DFT results

Crystal	Symmetry	Functional	Calculated min. direct gap [eV]
tetragonal NaLi3SiO4	No. 88	r²SCAN	5.47
hexagonal CsAs4O6F	No. 191	HSE06	4.90
orthorhombic TlCdCl3	No. 62	HSE06	4.30
ZnWO4	P2/c	HSE06	4.44
rhombohedral NaBiCl6	No. 148	vdW-DF3-opt2	0.69
cubic ThNH	No. 216	HSE06	4.24
cubic CaSc2O4	No. 227	HSE06	5.80
tetragonal Na5GdMo4O16	No. 88	r²SCAN	4.32
tetragonal GaSbO4	No. 113	HSE06	2.64
tetragonal Tl2HgSnS4	No. 121	HSE06	1.50
Si3O5Br2	I-4	HSE06	6.43
cubic Pb2AlSbO6	No. 225	HSE06	4.02